First-principles data

GdFe₆Si₆ (space group P6/mmm) / PBE+U / energy of formation: -0.45 eV/atom
ScAlGa₂N₄ (space group R3m), (0001) biaxial strain, ε = +0.8% / DFT (PBE) / calculated smallest direct gap: 2.022 eV
lithium tantalate (space group Cmcm), (100) biaxial strain, ε = -1% / DFT (PBE) / calculated band gap: 3.76 eV; vs experimental value: unstrained LiTaO3 (R3c): band gap = 4.8 eV
ordered Sc₀.₅Al₀.₅N (space group R3̄m), under 12 GPa / DFT (PBEsol) / calculated band gap: 0.58 eV
Fe₃Co₈Pd (space group P2/m), (010) biaxial strain, ε = +1% / DFT (PBEsol) / longest distance from Pd to its first shell of neighbours: 2.577 Å / strain normal to the (010) plane: -1.288 %
Cd5Hg2SeTe6 (space group Imm2), +3% biaxial strain in the (001) plane / DFT (r2SCAN) / lattice constant a: 4.743 Å / lattice constant b: 33.15 Å / lattice constant c: 6.209 Å / density: 6.149 g/cm³ / mean distance to the nearest neighbour: 2.805 Å / shortest distance from Te to its first shell of neighbours: 2.844 Å
Na2SO (space group P31m) / DFT (LDA) (remark: doubtful: it includes the strain energy of another functional's geometry) / energy of formation: -1.18 eV/atom
ScVSi2 (space group Pmn21) / DFT (PBE) (remark: doubtful: it includes the strain energy of another functional's geometry) / energy of formation: -0.59 eV/atom
TaW₂Mo₂C₅ (space group P6̄m2), P6̄m2-ordered, unlike-pair fraction 13% / DFT (r2SCAN) (remark: doubtful: it includes the strain energy of another functional's geometry) / energy relative to the P3m1 order with 20% unlike pairs: -0.354 meV/atom
ZrSnS₂Se₂, ultrathin sheet, ε = +2% along the shortest lattice translation, zero transverse strain / HSE03 / calculated smallest direct gap: 0.968 eV
chromium thiophosphate, ultrathin sheet / hybrid DFT (HSE06) / ionization energy: 6.59 eV
ZrTaSiN (space group R3m) / DFT (r2SCAN) / density of states within about 0.2 eV of the Fermi level: 0.230 states/eV per atom / mean Fermi velocity: 3.706 10⁵ m/s
thorium monosilicide (space group P6₃/mmc) / DFT (r2SCAN) / calculated band gap: 0.00 eV
β-Sn3N4 (space group P63/m) / PET-OMat-S (machine-learned potential) / shear modulus (Hill average): 29.45 GPa / Young's modulus (Hill average): 81.09 GPa / elastic constant C11: 149.4 GPa / elastic constant C12: 98.64 GPa / elastic constant C13: 64.86 GPa / elastic constant C33: 240.0 GPa; vs experimental value: Sn3N4 (γ, spinel, Fd-3m): shear modulus = 64 GPa (nanoindentation)
Na2Zn2O3 (space group P43212), +2% biaxial strain in the (100) plane / HSE06@PBE / calculated band gap: 2.90 eV
HgZnSTe (space group P3m1), under 1.5 GPa / DFT (PBEsol) (remark: without LO-TO splitting) / top optical phonon: 270 cm-1